Computed values

r2SCAN+rVV10 gives FrK$_3$Te$_2$ [Pmc2$_1$] an atomic volume of 43.2 Å3/atom.
r²SCAN predicts that SbP$_3$O$_9$ [C222$_1$] has a computed spin-orbit-corrected direct band-gap energy of 5.18 eV.
r²SCAN predicts that Y10Ga3Bi3 [P-62m] has a Ga-site V$_{zz}$ of 6.11 ×10²¹ V/m², an EFG asymmetry parameter η at the Ga site of 0.27, a magnitude of e²qQ/h at the Ga site of 25.2 MHz, a frequency of the uppermost Ga NQR line of 12.8 MHz, a Bi-site V$_{zz}$ of 24.6 ×10²¹ V/m² and an EFG asymmetry parameter η at the Bi site of 0.38.
r²SCAN gives SrAg$_8$Zn$_4$ [I4/mmm] a rigidity modulus of 25.0 GPa, a modulus of elasticity in tension of 68.5 GPa, a negative ratio of transverse to axial strain of 0.37, a density of 8.69 g/cc, a B of 85.9 GPa and a universal anisotropy factor A$_U$ of 0.73.